Simulation summary

Ti3NbC2N2 (space group R-3m), under 9 GPa pressure; GFN1-xTB (tight binding); volume: 8.8 Å³/atom
Sr2Zr3O8 (strontium zirconium oxide) (space group C2/m); rigid-ion Morse (force field); volume: 15.9 Å³/atom
dicobalt boride (space group I4/mcm), spin polarization neglected; AM05; density of states within about 0.4 eV of the Fermi level: 1.555 states/eV per atom
Sr2CrTaO6 (strontium chromium tantalum oxide) (space group P4/mbm), antiferromagnetic order between adjacent (100) planes; PBEsol; largest spin moment on one atom: 2.452 μB; energy relative to the ferromagnetic start: -224.1 meV per Cr atom